Computed values

DFT (r2SCAN) run on Hf₆Sb₂As [P6̄2m] finished: density = 12.3 g/cm³
DFT (r2SCAN) run on Fe₆GaAl₅ [Cmmm] finished: elastic shear modulus = 81.1 GPa, Young's modulus E = 204 GPa, Poisson ratio = 0.26, density = 5.84 g/cm³, bulk modulus −V(∂P/∂V) = 140 GPa, elastic anisotropy (universal index) = 2.1